Simulation summary

Crystal & Symmetry & Case & Theory & Remark & Result \\
\hline
sphalerite (ZnS) & - & N atom occupying a S lattice site (N_S), net spin 0 μB at charge +1 and 1 μB at charge 0 & r²SCAN & it has rearranged away from the named sites; one vibration describes it poorly; one charge would lose its carrier to a band; such values missed their lab check & effective phonon energy (charge +1, along the +1/0 configuration coordinate) 40 meV; Huang Rhys factor (charge 0, from the geometry of charge +1) 120; effective phonon energy (charge 0, along the +1/0 configuration coordinate) 28 meV \\
ZnGaInO4 & No. 10 & In vacancy paired with an Al atom occupying a Zn lattice site (V_In–Al_Zn), with its cations ordered, on the In site with 6 O neighbours at a mean 2.19 Å, net spin 1 μB at charge -1 and 0 μB at charge -2 & HSE & such values missed their lab check & effective phonon energy (charge -1, along the -1/-2 configuration coordinate) 27 meV; relaxation energy (charge -2, from the geometry of charge -1) 1.22 eV; Huang Rhys factor (charge -2, from the geometry of charge -1) 33; effective phonon energy (charge -2, along the -1/-2 configuration coordinate) 33 meV \\
ZrHfO4 & No. 7 & La atom occupying a Zr lattice site (La_Zr), net spin 1 μB at charge 0 and 0 μB at charge -1 & r²SCAN & the same atoms are lower as another defect; such values missed their lab check & effective phonon energy (charge 0, along the 0/-1 configuration coordinate) 26 meV; relaxation energy (charge -1, from the geometry of charge 0) 1.18 eV; Huang Rhys factor (charge -1, from the geometry of charge 0) 30; effective phonon energy (charge -1, along the 0/-1 configuration coordinate) 34 meV; emission width at 0 K (electron capture at charge 0) 0.60 eV \\
alpha-quartz SiO2 & P3221 & Ga on Si's site next to Zr on Si's site, net spin 2 μB at charge +1 and 1 μB at charge 0, in a metastable form at charge +1 & HSE & the same atoms are lower as another defect; such values missed their lab check & effective phonon energy (charge +1, along the +1/0 configuration coordinate) 29 meV; relaxation energy (charge 0, from the geometry of charge +1) 1.25 eV; Huang Rhys factor (charge 0, from the geometry of charge +1) 27; effective phonon energy (charge 0, along the +1/0 configuration coordinate) 37 meV; emission width at 0 K (electron capture at charge +1) 0.60 eV \\
β-Ga2O3 & C2/m & Sr on Ga's site, on the Ga site with 6 O neighbours at a mean 2.00 Å, net spin 1 μB at charge +2 and 2 μB at charge +1 & HSE & the same atoms are lower as another defect; the spin is unsure; may be a broken-symmetry spin state; such values missed their lab check & effective phonon energy (charge +2, along the +2/+1 configuration coordinate) 37 meV; relaxation energy (charge +1, from the geometry of charge +2) 1.39 eV; Huang Rhys factor (charge +1, from the geometry of charge +2) 33; effective phonon energy (charge +1, along the +2/+1 configuration coordinate) 37 meV \\
bixbyite In2O3 & Ia-3 & Ga on In's site next to a vacancy of In, on the In site with 6 O neighbours at a mean 2.19 Å and the In site with 6 O neighbours at a mean 2.19 Å, net spin 3 μB at charge +2 and 2 μB at charge +1 & r²SCAN & the same atoms are lower as another defect; such values missed their lab check & effective phonon energy (charge +2, along the +2/+1 configuration coordinate) 22 meV; relaxation energy (charge +1, from the geometry of charge +2) 0.24 eV; Huang Rhys factor (charge +1, from the geometry of charge +2) 4.1; effective phonon energy (charge +1, along the +2/+1 configuration coordinate) 23 meV; emission width at 0 K (electron capture at charge +2) 0.30 eV \\
tetragonal GeO2 & - & Al atom occupying a Ge lattice site (Al_Ge), net spin 1 μB at charge 0 and 0 μB at charge -1 & HSE & such values missed their lab check & effective phonon energy (charge 0, along the 0/-1 configuration coordinate) 37 meV; relaxation energy (charge -1, from the geometry of charge 0) 1.31 eV; Huang Rhys factor (charge -1, from the geometry of charge 0) 25; effective phonon energy (charge -1, along the 0/-1 configuration coordinate) 46 meV; emission width at 0 K (electron capture at charge 0) 0.65 eV \\
zinc-blende InP & F-43m & In on P's site, net spin 0 μB at charge +4 and 1 μB at charge +3 & r²SCAN & one charge is never the lowest (negative U); one vibration describes it poorly; one charge would lose its carrier to a band; such values missed their lab check & effective phonon energy (charge +4, along the +4/+3 configuration coordinate) 10 meV; Huang Rhys factor (charge +3, from the geometry of charge +4) 99; effective phonon energy (charge +3, along the +4/+3 configuration coordinate) 5 meV \\
MgO & Fm-3m & N on O's site, net spin 1 μB at charge +2 and 2 μB at charge +1 & DD-r2SCAN & one charge is never the lowest (negative U); one vibration describes it poorly; such values missed their lab check & effective phonon energy (charge +2, along the +2/+1 configuration coordinate) 113 meV; Huang Rhys factor (charge +1, from the geometry of charge +2) 130; effective phonon energy (charge +1, along the +2/+1 configuration coordinate) 45 meV; emission width at 0 K (electron capture at charge +2) 0.79 eV \\
m-ZrO2 & - & Ga atom occupying a Zr lattice site (Ga_Zr), net spin 1 μB at charge 0 and 0 μB at charge -1 & DD-r2SCAN & the same atoms are lower as another defect; such values missed their lab check & effective phonon energy (charge 0, along the 0/-1 configuration coordinate) 31 meV; relaxation energy (charge -1, from the geometry of charge 0) 1.46 eV; Huang Rhys factor (charge -1, from the geometry of charge 0) 39; effective phonon energy (charge -1, along the 0/-1 configuration coordinate) 33 meV; emission width at 0 K (electron capture at charge 0) 0.56 eV \\